crystal; symmetry; method; electronic DOS in a window of about ±0.4 eV centered on the Fermi energy [states/eV per atom]; spin polarization around the Fermi energy [%]; largest atomic spin magnetic moment [μ_B]; alloy formation enthalpy from the Pmmm parent compounds Co₃Pt₂Ni₃ and Co₃Pd₂Ni₃ [meV atom⁻¹]
orthorhombic Co₃PdPtNi₃; Fmmm; r²SCAN; 0.880; -70.01; 2.095; -0.806